Simulation summary

Q: What does r2SCAN give for the (11-20) surface of ZrAgAl in P-6m2 (6.7 Å film)?
A: The N(E) within ~0.2 eV of EF is 0.813 states/eV per atom.

Q: What does r2SCAN give for a (11-20)-oriented slab of Al3CuNi (approx. thickness 8 Å, In instead of the outermost Al) (remark: doubtful)?
A: The N(E) within ~0.2 eV of EF is 0.518 states/eV per atom.

Task: estimate the PBEsol result for substitutional tantalum on the yttrium site (TaY) (next to 3 As, 2 Bi and 1 Se) in As2BiSeY4 in #10 (1 in every 16 substituted).
Answer: substitution energy E_sub 3.5 eV

Task: estimate the r2SCAN result for F5HHfK2 in #38 (remark: doubtful: the cell and its end members may not have kept one structure).
Answer: mixing energy relative to K2HfH6 and K2HfF6 in the P-62m structure 8.341 meV atom⁻¹